Task: estimate the HSEsol result for Sr₂InSi (space group Amm2).
Answer: volume 31.1 Å³/atom

Q: What does PET-OMAD-S (machine-learned potential) give for PtAg3 (space group Pm-3m) (+1% uniaxial strain along [111])?
A: The volume is 16.1 Å³/atom.

Q: What does r2SCAN+D3(BJ) give for ZnInGaTe₃S (space group P1)?
A: The volume is 29.2 Å³/atom.

Q: What does r2SCAN give for Ga₂AlBP₄ (space group R3m) (-2.25% biaxial strain in the (11-20) plane)?
A: The volume is 17.6 Å³/atom.

Q: What does HISS give for NbPtAl₂ (space group P4/mmm) (-0.75% uniaxial strain along [001])?
A: The volume is 15.4 Å³/atom.

Task: estimate the PBE0-1/3+SOC result for MgZn₄Te₅ (space group I4̄m2).
Answer: volume 29.7 Å³/atom

Task: estimate the HISS result for Sr₅EuMg₂Ag₄ (space group I4/mmm).
Answer: volume 33.2 Å³/atom

Task: estimate the r2SCAN result for CsRbTeF6 (space group P3) (-1% biaxial strain in the (0001) plane).
Answer: volume 18.6 Å³/atom